DFT results

| Compound | Space group | Case | Functional | Result |
|---|---|---|---|---|
| CdZn3SSe3 | R3m | -1% uniaxial strain along [1-100] | DFT (r2SCAN) | c-axis lattice parameter 9.945 Å; density 5.159 g/cm3; average nearest-neighbor distance ⟨dNN⟩ 2.419 Å; shortest Zn–neighbor distance in the first coordination shell 2.363 Å; first-shell Zn bond distance (max.) 2.467 Å; ⟨ε⊥⟩ 0.327 % |
| Fe3CoPd4Ni4 | Pmm2 | +1.6% biaxial strain in the (001) plane, other dimensions held | DFT-PBEsol | magnetic moment 1.20 μB/atom |